Crystal, Case, Functional, Remark, Solute contribution to the specific grain boundary resistance [fΩ m²], RA [fΩ m²], Mean electron reflection probability [%], Landauer–Büttiker conductance per unit area [×10¹⁵ S/m²]
fcc Cu bicrystal with an asymmetric 52.2° Σ75 boundary (3 -4 0)∥(2 -11 10) and interstitial H at the boundary, "151 sites prescreened with a machine-learned potential, this one at rank 1 from the most stable, 1.04 solute atoms per square nanometre", r2SCAN + Landauer transport, this method missed its lab check on pure metals' clean boundaries; may depend on the cell's size; may not be converged, 0.012, 0.208, 19.5, 0.9400
Ni at the Σ3 (112)[1-10] symmetric tilt grain boundary (coherent twin) in bcc Mo, "replacing Mo, 2.74 solute atoms per nm²", LAK + Landauer transport, the same calculation in r2SCAN missed its lab check on pure metals' clean boundaries; may not be converged, 0.119, 0.795, 47.8, 0.6014
P segregated to the Σ7 (21-30)[0001] symmetric tilt GB in hexagonal close-packed Ru, "replacing Ru, 3.28 solute atoms per nm²", LAK + Landauer transport, the same calculation in r2SCAN missed its lab check on pure metals' clean boundaries; the solute changed the boundary's structure; may not be converged, 0.265, 0.843, 55.3, 0.6555